formula & symmetry & system & functional & remark & result \\
\hline
gas-phase reaction PdH$_2$⁻ → PdH + H⁻ & - & - & ωB97M-V//ωB97X-D3(BJ) & not checked against measurements & dissociation energy D_0 2.60 eV \\
gaseous B(AsH3) & - & name: (arsine)boron & ωB97M-V//ωB97X-D3(BJ) & - & proportion of B 2p character in the vertically ionised molecular orbital 81 %; proportion of H 1s character in the vertically ionised molecular orbital 8 %; contribution from outside the free atoms' occupied shells to the orbital emptied by vertical ionisation 8 %; √⟨r²⟩ of the orbital emptied upon vertical ionization 1.6 Å \\
amorphous InGaO_x (In/Ga = 1/1) & - & In atom (neighbours O at 2.03, 2.05, 2.13 and 2.17 Å; nearest metal Ga at 3.29 Å; 4.56 Å from the defect) at an O vacancy holding two H (charge +1; as H2; the missing O was bonded to 3 Ga; nearest metals Ga at 1.8 Å, Ga at 2.2 Å, Ga at 2.3 Å, Ga at 3.3 Å and In at 3.4 Å) & LAK on r2SCAN geometries & a learned potential made the glass; it may ionize in a larger cell; this form is never the stable one in HSE06 & s contribution to the local spin moment in the PAW sphere 0.002 electrons; l = 1 projected spin population in the atom's PAW augmentation sphere 0.000 electrons; l = 2 spin population in the atom's PAW augmentation sphere 0.000 electrons \\
α-cristobalite SiO2(101) with 4.9 single silanols per nm² & - & reaction O-SiMe3* + [AlMe2(OiPr)]2 → O-Al2Me3(OiPr)2* + SiMe4 (inhibitor's displacement; following O-H* + SiMe3(NMe2) → O-SiMe3* + HNMe2; the grafted Si is bonded to one O of the surface), 1.63 nm² cell & r2SCAN+rVV10 & - & ZPE correction to the activation barrier, relative to the adsorbed state -0.02 eV; ZPE correction to the transition state energy, referenced to the separated reactants -0.01 eV; ΔE$_{ZPE}$ of adsorption, prior to reaction 0.01 eV; ΔZPE of reaction (separated reactants → separated products) 0.03 eV \\
GaInZnO$_4$ & R3m & Ta$_{\mathrm{In}}$ defect, ordered model, charge +2, no free-carrier scattering, 1e20 defects/cm³ & HSE06 (partly with r2SCAN force constants) + T-matrix and Boltzmann transport & the same calculation in r2SCAN missed its lab check on dopants that give free carriers; the defect's scattering is probably a little low; the real, disordered material conducts heat much less well & mean phonon-defect scattering rate at 0.5 THz (force-constant perturbation only) 0.014 ns⁻¹; mean phonon-defect scattering rate at 1 THz (force-constant perturbation only) 0.20 ns⁻¹; mean phonon-defect scattering rate at 1.5 THz (force-constant perturbation only) 1.3 ns⁻¹; mean phonon-defect scattering rate at 2 THz (force-constant perturbation only) 32 ns⁻¹; mean phonon-defect scattering rate at 3 THz (force-constant perturbation only) 59 ns⁻¹; mean phonon-defect scattering rate at 4 THz (force-constant perturbation only) 80 ns⁻¹ \\
the reaction CHOH* → CH* + OH* on Al-terminated γ-TiAl(110) & - & - & RPBE//rev-vdW-DF2 & - & intrinsic activation energy of the surface step, from the adsorbed reactant 0.02 eV \\
La on W's site in free-standing monolayer 2H-WS2 & - & - & dielectric-dependent range-separated hybrid r2SCAN & such values missed their lab check & ε(+/0) − E$_v$ 0.34 eV; E$_c$ − ε(+/0) 2.59 eV; (+1/0) transition level referenced to vacuum -6.09 eV; ε(0/−) − E$_v$ 1.39 eV; E$_c$ − ε(0/−) 1.54 eV; (0/-1) transition level referenced to vacuum -5.05 eV \\
gas-phase dissociation CuCp(py) → CuCp + pyridine & - & py: pyridine & r2SCAN-D4//ωB97X-D3(BJ) & not checked against measurements & BDE at 0 K 1.97 eV \\
reaction of HF$_2$⁻(aq) with the low-k SiOCH model cluster SiF$_3$-CH$_3$ that cleaves the Si–C bond & - & 2 further explicit waters, etchant at 1 mol/L, associative path & B3LYP-D4/C-PCM & this method missed its lab check & ΔG(lower → upper point) at T = 25 °C using the barrier-determining pair from ωB97M-V 140.6 kJ mol⁻¹ \\
diamond cubic Si & Fd-3m & Au on Si's site next to N on Si's site, charge +1, Cs symmetry, local vibrational mode: the 2nd highest of 2 & RPBE at r2SCAN's lattice & - & harmonic frequency calculated in the 64-atom host supercell with one k-point 622 cm⁻¹ \\
rutile TiO$_2$ with 2 Ti replaced by Y and 1 by Mo in a supercell of 8 formula units & - & lowest arrangement found, stress-free, space group Imm2, the ideal rutile cell's axes a ≤ b, single domain at 0 K and fixed strain & PBEsol & the same calculation in r2SCAN+rVV10 missed its lab check; the cell is polar, so this may be a frozen ferroelectric's response; undoped rutile TiO2 comes out much too soft & lowest principal value of the static dielectric constant κ 17.6; second-largest principal static dielectric constant 35.9; maximum principal static relative permittivity 74.7 \\
the aqueous reaction HF + As(OH)2(OAs(OH)2) → AsF(OH)2 + As(OH)3 & - & undissociated molecules at 1 mol/L in pure water, no explicit solvent & ωB97M-V/SMD//B3LYP-D4 & checked against only a few measurements; the continuum hydrates HF too weakly & reaction free energy at 25 °C -40.6 kJ mol⁻¹; ΔE$_{elec}$ of reaction -20.7 kJ mol⁻¹ \\
O interstitial in 3:2:1 (In:Ga:Zn) amorphous In-Ga-Zn oxide & - & at a site where it rests at charge 0 as a peroxide ion, with O bonded to In at 2.35 Å, In at 2.38 Å, In at 2.44 Å, and O bonded to In at 2.13 Å, In at 2.17 Å, In at 2.43 Å & HISS & a learned potential made the glass; not checked against measurements, and a related check on crystals missed; a single hole may be bound too weakly; one site in one model & E$_c$ − ε(0/−) 1.66 eV; E$_c$ − ε(−/2−) 1.45 eV; ε(0/−) − E$_v$ 1.70 eV; ε(−/2−) − E$_v$ 1.91 eV \\
TaN(100) (cubic, clean, distorted) & - & C atom (bonded to 3 F and C; one of 2 alike) of intact adsorbed hexafluoroacetylacetone (enol), coverage 0.65 per nm² & PBEsol ΔSCF on r2SCAN+rVV10 geometries & not checked against measurements; the thin slab distorts; the surface is metastable, as it has a lower form; the slab is probably too thin, so it may be 0.4 eV off & core-level C 1s binding-energy shift (relative to C bonded to 3 F and C in gaseous Hhfac, 1.34, 1.34, 1.34 and 1.52 Å from its heavy neighbours, after adding the adsorbate-free surface's work function) -3.41 eV \\
acid hydrolysis of the Ga–Sb bond in the GaSb cluster model GaCl$_2$(H$_2$O)-SbH$_2$ by aqueous H$_3$O⁺ & - & 3 further explicit waters, etchant at 1 mol/L, hydrolysis & ωB97M-V/SMD//B3LYP-D4 & this method missed its lab check; includes the metal's uptake of water; the metal may hold too few waters & Gibbs free energy of the reactant complex relative to the separated reactants at 25 °C 25.2 kJ mol⁻¹; Gibbs energy of the first transition state relative to the separated reactants (2 H transfers, 25 °C) 90.8 kJ/mol; ΔG(intermediate) vs. separated reactants (bond intact, no new ligand on the metal except H2O, 25 °C) 57.0 kJ mol⁻¹; G$_{rel}$(TS2) at 25 °C (Ga–Sb bond rupture, isolated reactants = 0) 74.2 kJ mol⁻¹; G(product complex) − G(separated reactants) at 25 °C 29.6 kJ mol⁻¹ \\
OH-terminated α-Al$_2$O$_3$(0001) with 15.3 bridging OH nm⁻² & - & band of the C-H stretch of CH bonded to two C (the higher in wavenumber of 2 such; one mode per cell) at the reacting site after the step O-H* + Hf(MeCp)2Me(OMe) → O-Hf(MeCp)2(OMe)* + CH4, 1.4 nm² cell & PBEsol & such values missed their lab check in r2SCAN+rVV10; the product may have lower forms & harmonic vibrational wavenumber ν̃ 3125 cm⁻¹ \\